Tl2BiInCl6 (R3) was studied in r2SCAN+rVV10, where its energy above hull equals 100 meV/atom, its cohesive energy equals 2.95 eV/atom, its density equals 5.14 g/cm³ and its formation energy with spin-orbit coupling equals -1.088 eV/atom. Ca3Ni8Cu (R3m) was studied in r²SCAN, where its magnetic moment equals 0.2 μB/atom. Within r2SCAN+rVV10, Sr6TeS4 (Cmcm) is found to have a mean Bader basin volume (Sr) of 21.0 Å³, a mean Bader basin volume (Te) of 55.1 Å³ and a mean Bader basin volume (S) of 36.2 Å³. Within HSE06, K2ErBiTe4 (P2/m) (remark: 4f levels left out) is found to have a theoretical band gap of 2.2 eV. Cr2VI6 (C2/m) was studied in r2SCAN+U+rVV10, where its electrons per atom (filled shells, Cr 3d) equals 4.7, its band centre from the valence band top (filled shells, Cr 3d) equals -2.41 eV, its electrons per atom (filled shells, V 3d) equals 3.7, its band centre from the valence band top (filled shells, V 3d) equals -1.42 eV, its electrons per atom (filled shells, I 5p) equals 5.4 and its band centre from the valence band top (filled shells, I 5p) equals -3.19 eV. IF3 (Pnma) was studied in r2SCAN+rVV10, where its electron effective mass equals 1.20 m_e. Within HSE06, KMoH2Br8 (P-1) is found to have a sizes of the largest moments within atomic spheres (Mo) of 0.81 μB. Within r2SCAN+rVV10, KCuTiTeSe2 (Cmcm) is found to have a quadrupole coupling size (Cu) of 8.27 MHz, a highest NQR line (Cu) of 4.66 MHz, a field gradient Vzz (Ti) of 2.44 ×10²¹ V/m², a field gradient's asymmetry (Ti) of 0.56, a quadrupole coupling size (Ti) of 14.6 MHz and a highest NQR line (Ti) of 3.02 MHz. Mg5Pt4Ga (P4/mmm) was studied in r²SCAN, where its interband ε2 (3 eV) equals 7.0 and its interband ε2 (5 eV) equals 4.8. CaICl2 (P-1) was studied in r2SCAN+rVV10, where its volume equals 34 Å³/atom. Within r²SCAN, Ba2Ru2P2N (C2/m) is found to have an elastic constant (C46) of 2.4 GPa. K2CaCeF8 (I-4m2) was studied in r²SCAN, where its distance to the next conduction band equals 0.00 eV, its hole mass equals 5.1 m_e, its hole density of states mass equals 4.7 m_e, its effective density of valence states at 300 K equals 2.5e+20 per cm³ and its distance to the next valence band equals 0.04 eV. Within r²SCAN, Y2Ga (Pmmn) is found to have a nearest neighbours (Y–Ga) of 2.92 Å and a nearest neighbours (Y–Y) of 3.14 Å. Hf4CuC2S (P-6m2) was studied in r²SCAN, where its cohesive energy with spin-orbit coupling equals 6.74 eV/atom. Within r2SCAN+rVV10, TaSe3 (P21/m) is found to have a nearest neighbours (Se–Se) of 2.61 Å and a nearest neighbours (Ta–Se) of 2.62 Å. Within r²SCAN, VGaAsO (P4/nmm) is found to have a mean Bader charge (V) of 1.59 e, a mean Bader charge (Ga) of 0.58 e, a mean Bader charge (As) of -0.78 e and a mean Bader charge (O) of -1.39 e.